First-principles data

PBE0 gives a (100)-oriented surface of Bi2O2Se (bismuth oxyselenide) (I4/mmm) (t_film = 5.8 Å) a work function of 4.57 eV.

WC gives a (010)-oriented surface of TiGeSi (Fdd2) (t_film = 10.7 Å) a work function of 3.95 eV.

PBEsol predicts that the (001) surface of Mg4Ni3 (C2/m) (10.7 Å film) has a work function of 3.36 eV.

r2SCAN predicts that the (010) surface of SrCaSi (Pnma) (4.9 Å film) has a work function of 2.03 eV.

PBE gives the (10-10) surface of ZrN (P63/mmc) (13.8 Å film) a work function of 3.40 eV. In experiments on ZrN (Fm-3m), the work function is 3.9 eV.

PBE gives a (001)-oriented surface of fcc nickel (t_film = 5.3 Å) a work function of 4.90 eV. Experimentally, it has a work function of 5.22 eV ((001) face).

PBE gives a (110)-oriented surface of NiCu (C2/m) (t_film = 4.8 Å) a work function of 4.32 eV.

rev-vdW-DF2 predicts that the (110) surface of rock-salt YSb (Fm-3m) (6.5 Å film) has a work function of 4.16 eV.

WC gives a (001)-oriented surface of FeCoSi4 (C2/m) (t_film = 12.9 Å) (remark: doubtful) a work function of 4.77 eV.

PBEsol predicts that the (100) surface of MoPt (Pmma) (6.8 Å film) has a work function of 4.99 eV.

PBE predicts that a (101)-oriented slab of RuNi (film thickness ~8 Å, {111}-oriented with respect to the parent cubic axes, Ag in place of the outermost Ni) has a work function of 4.52 eV.

PBE predicts that a (10-10)-oriented surface of LiAg (P63/mmc) (t_film = 10.2 Å) has a work function of 3.38 eV.

PBEsol predicts that a (001)-oriented surface of TiV3O8 (Immm) (t_film = 9.8 Å) has a work function of 5.41 eV.

PBE gives a (100)-oriented surface of alpha-molybdenum digermanide (t_film = 9.5 Å) a work function of 4.78 eV.

r2SCAN+SOC gives a (110)-oriented surface of TiNbSi4 (F222) (t_film = 6.2 Å) a work function of 4.20 eV.

PBE predicts that a (100)-oriented surface of B27 titanium monosilicide (t_film = 9.8 Å) has a work function of 3.00 eV.